First-principles data

Task: estimate the LAK on r2SCAN geometries result for an In atom (bonded to 5 O; to 4 O without the defect; 2.82 Å from the defect) at an O vacancy holding one H (charge +1; as H on metal; the missing O was bonded to 2 In and 2 Zn; nearest metals Zn at 1.7 Å, In at 2.3 Å, Zn at 2.4 Å, In at 2.8 Å and Zn at 4.3 Å) in InGaZnO₄ (amorphous, low density, 5.24 g/cm³) (remark: such values missed their lab check, which had only other elements; a learned potential made the glass; includes a lasting rearrangement of the glass; the sign means little, as η is near 1).
Answer: C_Q (e²qQ/h) of ¹¹⁵In 228 MHz

Task: estimate the r2SCAN with semicore states result for an In atom (bonded to 5 O at 2.06 to 2.21 Å) (the higher in coupling of 2 such) in amorphous InZnO_x (In/Zn = 1/1) (sample 2, generated by quenching, no defect introduced) (remark: such values missed their lab check, which had only other elements; a learned potential made the glass).
Answer: C_Q (e²qQ/h) of ¹¹⁵In 267 MHz

Q: What does HSE06 on r2SCAN geometries give for an In atom (bonded to 4 O; 2.49 Å from the defect) at an O vacancy holding two H (charge 0; as two H on metals; the missing O was bonded to 3 In; nearest metals In at 1.7 Å, In at 2.3 Å, In at 2.3 Å, In at 3.1 Å and In at 3.6 Å) in amorphous indium gallium zinc oxide with an atomic ratio of In:Ga:Zn = 10:1:1 (remark: such values missed their lab check, which had only other elements; a learned potential made the glass)?
A: The C_Q (e²qQ/h) of ¹¹⁵In is 347 MHz.

Task: estimate the HSE06 on r2SCAN geometries result for an In atom (bonded to 6 O at 2.12 to 2.35 Å) in amorphous indium gallium zinc oxide with an atomic ratio of In:Ga:Zn = 2:1:3 (sample 1, generated by quenching, no defect introduced) (remark: such values missed their lab check, which had only other elements; a learned potential made the glass).
Answer: C_Q (e²qQ/h) of ¹¹⁵In 238 MHz

Q: What does LAK on r2SCAN geometries give for an In atom (bonded to 6 O at 2.13 to 2.42 Å) in amorphous In-Ga-Zn oxide (In:Ga:Zn = 3:1:2) (defect-free, quenched sample 7) (remark: such values missed their lab check, which had only other elements; a learned potential made the glass)?
A: The C_Q (e²qQ/h) of ¹¹⁵In is 243 MHz.

Q: What does r2SCAN with semicore states give for an In atom (bonded to 5 O at 2.08 to 2.24 Å) in amorphous In-Ga-Zn oxide (In:Ga:Zn = 5:1:3) (defect-free, quenched sample 3) (remark: such values missed their lab check, which had only other elements; a learned potential made the glass)?
A: The C_Q (e²qQ/h) of ¹¹⁵In is -214 MHz.

Task: estimate the HSE06 on r2SCAN geometries result for an In atom (bonded to 6 O; 2.63 Å from the defect) at interstitial H (charge +1; as a hydroxyl; nearest metals Ga at 2.3 Å, Ga at 2.3 Å, Zn at 2.4 Å, Zn at 2.5 Å and In at 2.6 Å) in amorphous indium gallium zinc oxide with an atomic ratio of In:Ga:Zn = 2:2:1 (remark: such values missed their lab check, which had only other elements; a learned potential made the glass; includes a lasting rearrangement of the glass).
Answer: C_Q (e²qQ/h) of ¹¹⁵In 358 MHz

Task: estimate the HSE06 on r2SCAN geometries result for an In atom (bonded to 5 O and 1 H; to 6 O without the defect; 2.03 Å from the defect) at interstitial H (charge -1; as H on metal; nearest metals Ga at 1.7 Å, In at 2.0 Å, In at 2.7 Å, Ga at 3.0 Å and In at 3.6 Å) in amorphous InGaO_x (In/Ga = 1/1) (remark: such values missed their lab check, which had only other elements; a learned potential made the glass; usually not the lowest form at this charge).
Answer: C_Q (e²qQ/h) of ¹¹⁵In -279 MHz

Task: estimate the HSE06 on r2SCAN geometries result for an In atom (bonded to 5 O at 2.10 to 2.20 Å) in amorphous In-Ga-Zn oxide (In:Ga:Zn = 3:1:1) (defect-free, quenched sample 2) (remark: such values missed their lab check, which had only other elements; a learned potential made the glass).
Answer: C_Q (e²qQ/h) of ¹¹⁵In -225 MHz

Task: estimate the HSE06 on r2SCAN geometries result for an In atom (bonded to 6 O; 2.37 Å from the defect) at an O vacancy holding two H (charge +2; as one H on metal and a hydroxyl; the missing O was bonded to 1 In and 3 Zn; nearest metals Zn at 1.8 Å, In at 2.0 Å, Zn at 2.4 Å, Zn at 2.4 Å and In at 3.6 Å) in amorphous In-Ga-Zn oxide (In:Ga:Zn = 5:1:6) (remark: such values missed their lab check, which had only other elements; a learned potential made the glass; includes a lasting rearrangement of the glass).
Answer: C_Q (e²qQ/h) of ¹¹⁵In 189 MHz

Task: estimate the HSE06 on r2SCAN geometries result for an In atom (bonded to 4 O at 2.04 to 2.15 Å) in amorphous indium gallium zinc oxide with an atomic ratio of In:Ga:Zn = 4:2:3 (sample 4, generated by quenching, no defect introduced) (remark: such values missed their lab check, which had only other elements; a learned potential made the glass).
Answer: C_Q (e²qQ/h) of ¹¹⁵In -226 MHz

Task: estimate the HSE06 on r2SCAN geometries result for an In atom (neighbours O at 2.05, 2.19, 2.21, 2.31 and 2.49 Å; H at 1.84 Å; nearest metal In at 2.94 Å; 1.84 Å from the defect) at an O vacancy holding one H (charge -1; as H on metal; the missing O was bonded to 2 In and 2 Zn; nearest metals In at 2.2 Å, In at 2.2 Å, Zn at 2.5 Å, Zn at 2.9 Å and Zn at 3.0 Å) in amorphous indium gallium zinc oxide with an atomic ratio of In:Ga:Zn = 2:1:2 (remark: such values missed their lab check, which had only other elements; a learned potential made the glass; it may ionize in a larger cell; metals trap two of the electrons, and in HSE06 such forms are almost never as stable as charge +1; includes a lasting rearrangement of the glass).
Answer: C_Q (e²qQ/h) of ¹¹⁵In -376 MHz and EFG asymmetry parameter η 0.43

Q: What does LAK on r2SCAN geometries give for an In atom (bonded to 6 O; 3.68 Å from the defect) at interstitial H (charge -1; as a hydroxyl; nearest metals In at 2.6 Å, In at 2.7 Å, In at 3.0 Å, In at 3.1 Å and In at 3.2 Å) in In₂O₃ in the amorphous state (remark: such values missed their lab check, which had only other elements; a learned potential made the glass; it may ionize in a larger cell; metals trap two of the electrons, and in HSE06 such forms are almost never as stable as charge +1; includes a lasting rearrangement of the glass; the sign means little, as η is near 1)?
A: The C_Q (e²qQ/h) of ¹¹⁵In is 149 MHz.

Q: What does HSE06 on r2SCAN geometries give for an In atom (bonded to 6 O; to 5 O without the defect; 2.69 Å from the defect) at interstitial H (charge +1; as a hydroxyl; nearest metals Zn at 2.3 Å, Zn at 2.6 Å, Zn at 2.6 Å, In at 2.7 Å and In at 2.8 Å) in amorphous indium gallium zinc oxide with an atomic ratio of In:Ga:Zn = 1:1:2 (remark: such values missed their lab check, which had only other elements; a learned potential made the glass)?
A: The C_Q (e²qQ/h) of ¹¹⁵In is 180 MHz.

Q: What does LAK on r2SCAN geometries give for an In atom (bonded to 6 O; 3.56 Å from the defect) at interstitial H (charge -1; as a hydroxyl; nearest metals In at 2.7 Å, In at 2.8 Å, In at 2.8 Å, In at 2.8 Å and In at 2.9 Å) in amorphous InZnO_x (In/Zn = 5/1) (remark: such values missed their lab check, which had only other elements; a learned potential made the glass; metals trap two of the electrons, and in HSE06 such forms are almost never as stable as charge +1; includes a lasting rearrangement of the glass)?
A: The C_Q (e²qQ/h) of ¹¹⁵In is 265 MHz.

Task: estimate the LAK on r2SCAN geometries result for an In atom (bonded to 6 O; 3.98 Å from the defect) at an O vacancy holding one H (charge +1; as H on metal; the missing O was bonded to 1 In and 2 Ga; nearest metals Ga at 2.1 Å, Ga at 2.5 Å, In at 3.1 Å, Ga at 3.2 Å and Ga at 3.6 Å) in amorphous In-Ga oxide (In:Ga = 2:1) (remark: such values missed their lab check, which had only other elements; a learned potential made the glass).
Answer: C_Q (e²qQ/h) of ¹¹⁵In 122 MHz

Q: What does LAK on r2SCAN geometries give for an In atom (bonded to 5 O; to 6 O without the defect; 2.45 Å from the defect) at an O vacancy (charge 0; the missing O was bonded to 3 In and 1 Ga; nearest metals Ga at 1.5 Å, In at 1.8 Å, In at 2.4 Å, In at 3.3 Å and Ga at 3.3 Å) in amorphous In-Ga oxide (In:Ga = 3:1) (remark: such values missed their lab check, which had only other elements; a learned potential made the glass)?
A: The C_Q (e²qQ/h) of ¹¹⁵In is 136 MHz.

Q: What does HSE06 on r2SCAN geometries give for an In atom (with a share of the trapped electrons; neighbours O at 2.16, 2.21, 2.22 and 2.34 Å; nearest metal In at 2.83 Å; 3.59 Å from the defect) at interstitial H (charge -1; as a hydroxyl; nearest metals Zn at 2.3 Å, In at 2.6 Å, In at 2.7 Å, In at 3.0 Å and In at 3.0 Å) in amorphous indium gallium zinc oxide with an atomic ratio of In:Ga:Zn = 2:1:1 (remark: such values missed their lab check, which had only other elements; a learned potential made the glass; it may ionize in a larger cell; metals trap two of the electrons, and in HSE06 such forms are almost never as stable as charge +1)?
A: The C_Q (e²qQ/h) of ¹¹⁵In is -238 MHz and the EFG asymmetry parameter η is 0.53.

Q: What does HSE06 on r2SCAN geometries give for an In atom (with a share of the trapped electrons; neighbours O at 2.13, 2.24 and 2.26 Å; nearest metal Zn at 2.66 Å; 2.48 Å from the defect) at interstitial H (charge -1; as a hydroxyl; nearest metals Zn at 2.4 Å, Zn at 2.4 Å, In at 2.5 Å, In at 2.6 Å and Zn at 3.4 Å) in amorphous InZnO_x (In/Zn = 1/3) (remark: such values missed their lab check, which had only other elements; a learned potential made the glass; it may ionize in a larger cell; metals trap two of the electrons, and in HSE06 such forms are almost never as stable as charge +1)?
A: The C_Q (e²qQ/h) of ¹¹⁵In is -282 MHz and the EFG asymmetry parameter η is 0.60.

Q: What does r2SCAN give for an In atom (neighbours O at 2.03, 2.17, 2.26 and 2.32 Å; H at 1.76 Å; nearest metal Zn at 3.38 Å; 1.76 Å from the defect) at an O vacancy holding one H (charge -1; as H on metal; the missing O was bonded to 2 In, 1 Ga and 1 Zn; nearest metals In at 2.0 Å, Zn at 2.0 Å, Ga at 2.5 Å, In at 2.6 Å and Zn at 3.1 Å) in amorphous In-Ga-Zn oxide (In:Ga:Zn = 1:3:6) (remark: such values missed their lab check, which had only other elements; a learned potential made the glass; the structure isn't a minimum in HSE06; metals trap two of the electrons, and in HSE06 such forms are almost never as stable as charge +1; includes a lasting rearrangement of the glass)?
A: The C_Q (e²qQ/h) of ¹¹⁵In is -414 MHz and the EFG asymmetry parameter η is 0.36.

Q: What does HSE06 on r2SCAN geometries give for an In atom (neighbours O at 2.08, 2.10, 2.14, 2.18 and 2.41 Å; nearest metal Zn at 3.23 Å; 2.12 Å from the defect) at an O vacancy (charge +2; the missing O was bonded to 1 In, 1 Ga and 1 Zn; nearest metals Ga at 1.9 Å, In at 2.1 Å, Zn at 2.3 Å, Zn at 3.2 Å and Zn at 3.3 Å) in amorphous indium gallium zinc oxide with an atomic ratio of In:Ga:Zn = 1:1:4 (remark: such values missed their lab check, which had only other elements; a learned potential made the glass; includes a lasting rearrangement of the glass)?
A: The C_Q (e²qQ/h) of ¹¹⁵In is -197 MHz and the EFG asymmetry parameter η is 0.65.